DFT results

Ru(0001) clean surface, reaction N2H4 → NHNH2* + H* (dissociative adsorption), 1.01 nm² surface cell; transition-state theory on r2SCAN+rVV10 (remark: this method missed its lab check on barriers); log10 of the rate constant of crossing the barrier in s⁻¹ (from the adsorbed state, 100 °C): 3.8; log10 of the rate constant of crossing the barrier in s⁻¹ (from the adsorbed state, 200 °C): 5.8; log10 of the rate constant of crossing the barrier in s⁻¹ (from the adsorbed state, 300 °C): 7.1; log10 of the rate constant of crossing the barrier in s⁻¹ (from the adsorbed state, 400 °C): 8.1
Si(110) at 1 ML H coverage (one H on every top-layer Si), reaction Si2H6 → SiH2(SiH3)* + H* (opening one of the surface's Si-Si bonds), 1.25 nm² supercell; r2SCAN+rVV10; Si-Si distance at the transition state (a bond that the reaction forms): 2.45 Å; H-Si distance at the transition state (a bond that the reaction forms): 1.80 Å; Si-H distance at the transition state (a bond that the reaction breaks): 1.95 Å; Si-Si distance at the transition state (a bond that the reaction breaks): 2.50 Å; lower bound on the transition state's imaginary frequency: 640 cm-1
near-interface Si dangling bond backed by three O, SiO₂ on Si₀.₇₅Ge₀.₂₅(110) strained to Si, 4.3 Å into the amorphous SiO2 from interface 2, total charge 0, reaction: Si• + HF → Si-F + H; RPBE (remark: one path at one site in one model; not checked against measurements); energy of the initial state relative to the neutral dangling bond alone and HF in the gas: 0.43 eV; energy of the transition state relative to the neutral dangling bond alone and HF in the gas: 1.11 eV; energy of the final state relative to the neutral dangling bond alone and HF in the gas: -0.33 eV; reaction energy from separated reactants to separated products: -0.58 eV
gas-phase ion-pair formation e⁻ + Co(NH2)(chd) → Co(NH2)⁻ + chd⁺ + e⁻, chd: 1,3-cyclohexadiene; ωB97M-V//ωB97X-D3(BJ) (remark: not checked against measurements; a ground state's spin is unsure); thermochemical threshold energy at 0 K: 8.79 eV
H₂PO₄⁻-induced splitting of Si(OH)₃-OSi(OH)₃ (SiO₂ model cluster) at its Si–O bond under aqueous conditions, 3 extra explicit H2O, [etchant] = 1 M, associative pathway; LC-ωPBE-D3(BJ)/SMD//B3LYP-D4 (remark: this method missed its lab check); Gibbs energy of the reactant complex relative to the separated reactants (25 °C): -11.7 kJ/mol; Gibbs energy of the first transition state relative to the separated reactants (Si-O forms, 25 °C): 43.5 kJ/mol; Gibbs energy of the intermediate relative to the separated reactants (adduct, 25 °C): 32.2 kJ/mol; Gibbs energy of the second transition state relative to the separated reactants (Si-O breaks and H transfer, 25 °C): 53.1 kJ/mol; Gibbs energy of the product complex relative to the separated reactants (25 °C): -4.6 kJ/mol
AbA BcB CaC AbA BcB CaC homostructure of 6 MoS₂ layers, stacking order: bottom → top, anions: uppercase; HSE06-D3(BJ) on r2SCAN+rVV10 geometries (remark: not checked against measurements); electrostatic potential step (vacuum above minus below): -255.7 mV; out-of-plane 2D polarization (positive upward): -2.264 pC/m
BBr₃ + Al(CH₃)₃ → BBr₂CH₃ + Al(CH₃)₂Br (gas-phase ligand exchange); PBE0-D3(BJ)//ωB97X-D3(BJ) (remark: not checked against measurements); activation enthalpy at 298 K (from separated reactants, singlet path): -4.5 kJ/mol
PCl3 adsorbed on bare TiN(100), coverage 0.86 per nm², reacted: split into PCl2 (on Ti) and Cl (on Ti), 1 P-Cl bond opened; vdW-DF2 (remark: the same calculation in r2SCAN+rVV10 missed its lab check); reactive adsorption energy from the gas (negative if exothermic): -3.06 eV